{"formula": "orthorhombic CaIr2B2", "sg": "No. 70", "xc": "HSE06 + SOC", "thermopower S (undoped, a direction, 300 K) [uV/K]": -14, "thermopower S (undoped, a direction, 600 K) [uV/K]": -23, "thermopower S (undoped, a direction, 900 K) [uV/K]": -31, "intrinsic Seebeck coefficient along the b axis at 300 K [uV/K]": 6, "intrinsic Seebeck coefficient along the b axis at 600 K [uV/K]": 14, "intrinsic Seebeck coefficient along the b axis at 900 K [uV/K]": 23}